First-principles data

[DFT (LDA)] tetragonal LaC2 (space group I4/mmm): average DOS within approximately ±0.2 eV of the Fermi level = 0.325 states/eV per atom, mean magnitude of the group velocity on the Fermi surface = 7.587 10⁵ m/s
[rSCAN] cubic double perovskite Sr2CrReO6 (remark: doubtful): average DOS within approximately ±0.2 eV of the Fermi level = 0.524 states/eV per atom
[DFT (PBE)] hafnium gold copper silicide (Hf2AuCuSi4) (space group P-4m2), +1.6% biaxial strain in the (110) plane: average DOS within approximately ±0.2 eV of the Fermi level = 0.393 states/eV per atom
[DFT (PBE)] hafnium carbide (HfC) (space group P63/mmc): average DOS within approximately ±0.2 eV of the Fermi level = 0.086 states/eV per atom, E − E_rocksalt = 270.1 meV/atom, G_Hill = 72.08 GPa, Hill-averaged Young's modulus = 191.9 GPa; vs observed: HfC (Fm-3m): shear modulus 186 GPa (average shear modulus), Young's modulus 424.4 GPa (ceramic, 298 K, sample density 11.94 g/cm3)
[WC] manganese vanadium arsenide (MnVAs2) (space group P-3m1): average DOS within approximately ±0.2 eV of the Fermi level = 0.795 states/eV per atom, mean magnitude of the group velocity on the Fermi surface = 2.650 10⁵ m/s, degree of spin polarisation around EF = -18.22 %, maximum local spin moment = 2.388 μ_B
[DFT (PBEsol)] RuCoNiSi6 (space group P3m1), +2% uniaxial strain along [1-100], other dimensions held: average DOS within approximately ±0.2 eV of the Fermi level = 0.356 states/eV per atom, strain energy = 4.048 meV/atom, uniaxial stress (tension positive) = 4.744 GPa
[DFT (r2SCAN)] AgCu2In intermetallic (space group F-43m): average DOS within approximately ±0.2 eV of the Fermi level = 0.257 states/eV per atom, mean magnitude of the group velocity on the Fermi surface = 13.38 10⁵ m/s
[DFT (PBEsol)] lithium copper aluminum arsenide (Li2CuAlAs2) (space group R3m): average DOS within approximately ±0.2 eV of the Fermi level = 0.065 states/eV per atom
[DFT (r2SCAN)] TaWCSi (space group R3m), +2% biaxial strain in the (0001) plane: average DOS within approximately ±0.2 eV of the Fermi level = 0.688 states/eV per atom, mean magnitude of the group velocity on the Fermi surface = 4.222 10⁵ m/s
[DFT (LDA)] rock-salt TiN (space group Fm-3m), on the lattice of GaN: average DOS within approximately ±0.2 eV of the Fermi level = 0.404 states/eV per atom, mean magnitude of the group velocity on the Fermi surface = 7.268 10⁵ m/s
[DFT (r2SCAN)] ordered Hf0.6Zr0.4N (space group Immm), -1% biaxial strain in the (100) plane: average DOS within approximately ±0.2 eV of the Fermi level = 0.282 states/eV per atom, strain energy = 4.134 meV/atom, mean in-plane stress σ∥ (positive = tensile) = -5.580 GPa
[DFT (PBEsol)] NiZnSn2 intermetallic (space group P-3m1), at 7.5 GPa: average DOS within approximately ±0.2 eV of the Fermi level = 0.347 states/eV per atom, mean magnitude of the group velocity on the Fermi surface = 9.527 10⁵ m/s
[DFT (r2SCAN)] lanthanum ruthenium silicide (LaRu3Si2) (space group P6/mmm), +1.5% biaxial strain in the (0001) plane: average DOS within approximately ±0.2 eV of the Fermi level = 0.772 states/eV per atom
[DFT (PBE)] blue gold (AuIn2), +0.5% biaxial strain in the (001) plane: average DOS within approximately ±0.2 eV of the Fermi level = 0.352 states/eV per atom, mean magnitude of the group velocity on the Fermi surface = 11.42 10⁵ m/s, strain energy = 0.260 meV/atom, mean in-plane stress σ∥ (positive = tensile) = 0.359 GPa
[DFT (PBE)] tantalum selenide (TaSe2), 2D form: average DOS within approximately ±0.2 eV of the Fermi level = 0.595 states/eV per atom
[LAK] yttrium platinum indium phosphide (YPt2InP) (space group P4/nmm), at 15 GPa: average DOS within approximately ±0.2 eV of the Fermi level = 0.441 states/eV per atom
[DFT (r2SCAN)] platinum germanide (Pt3Ge) (space group C2/m), at 6 GPa (remark: doubtful): average DOS within approximately ±0.2 eV of the Fermi level = 0.209 states/eV per atom
[DFT (PBE)] Al2NAs (space group Pmn21): average DOS within approximately ±0.2 eV of the Fermi level = 0.076 states/eV per atom
[DFT (r2SCAN)] Ag2CuSn intermetallic (space group P-6m2) (remark: doubtful): average DOS within approximately ±0.2 eV of the Fermi level = 0.325 states/eV per atom
[TPSS] zirconium vanadium tungsten carbide (ZrVWC2) (space group R3m), +2.4% biaxial strain in the (0001) plane, other dimensions held: average DOS within approximately ±0.2 eV of the Fermi level = 0.325 states/eV per atom
[DFT (PBE)] GeTeSe4 (space group Cmmm), at 6 GPa (remark: doubtful: the cells may differ in a second way, such as a distortion that only some of them made, so their differences needn't come from the stated change): average DOS within approximately ±0.2 eV of the Fermi level = 0.418 states/eV per atom
[DFT (PBE)] Hf2SSe2Te, 2D form, on the lattice of Pt2SSe2Te: average DOS within approximately ±0.2 eV of the Fermi level = 0.163 states/eV per atom
[DFT (PBEsol)] Pd3Ag3Sn2 intermetallic (space group R-3m), on the lattice of Pd3Cu3Sn2: average DOS within approximately ±0.2 eV of the Fermi level = 0.303 states/eV per atom
[DFT (PBE)] CdGeN2 (space group P3m1): average DOS within approximately ±0.2 eV of the Fermi level = 0.141 states/eV per atom, mean magnitude of the group velocity on the Fermi surface = 1.787 10⁵ m/s, G_Hill = 41.48 GPa, Hill-averaged Young's modulus = 110.8 GPa, elastic stiffness coefficient c11 = 149.1 GPa, elastic stiffness coefficient c12 = 84.04 GPa
[DFT (PBE)] sodium manganese arsenide (NaMnAs) (space group P4/nmm), on the lattice of NaMnP: average DOS within approximately ±0.2 eV of the Fermi level = 0.570 states/eV per atom, degree of spin polarisation around EF = 13.83 %, maximum local spin moment = 1.745 μ_B; vs observed: unstrained NaMnAs (PbFCl type, P4/nmm): ordered moment 4.01 μB (for Mn, extrapolated to 0 K)
[DFT (PBE)] LuCoGa5 intermetallic (space group P4/mmm), -3% uniaxial strain along [001], other dimensions held: average DOS within approximately ±0.2 eV of the Fermi level = 0.301 states/eV per atom, strain energy = 8.525 meV/atom, uniaxial stress (tension positive) = -5.507 GPa
[DFT (PBE)] bismuth tantalum sulfide (BiTaS4) (space group Cmmm) (remark: doubtful): average DOS within approximately ±0.2 eV of the Fermi level = 0.134 states/eV per atom
[DFT (PBE)] Co2Pt2PdNi intermetallic (space group C2/m), +1% biaxial strain in the (001) plane, other dimensions held: average DOS within approximately ±0.2 eV of the Fermi level = 1.127 states/eV per atom, degree of spin polarisation around EF = -61.35 %, maximum local spin moment = 1.961 μ_B, strain energy = 3.768 meV/atom, mean in-plane stress σ∥ (positive = tensile) = 4.434 GPa
[DFT (PBEsol)] Ge3Sn (space group C2/m): average DOS within approximately ±0.2 eV of the Fermi level = 0.101 states/eV per atom
[DFT (PBE)] Li3WCl6 (space group Fm-3m): average DOS within approximately ±0.2 eV of the Fermi level = 0.898 states/eV per atom
[DFT (r2SCAN)] titanium vanadium silicide (TiVSi2) (space group Pmmm), +3.6% shear strain between [100] and [010]: average DOS within approximately ±0.2 eV of the Fermi level = 0.635 states/eV per atom, mean magnitude of the group velocity on the Fermi surface = 4.146 10⁵ m/s, strain energy = 9.509 meV/atom, shear stress = 6.327 GPa
[DFT (PBEsol)] BaCd4La (space group F-43m): average DOS within approximately ±0.2 eV of the Fermi level = 0.673 states/eV per atom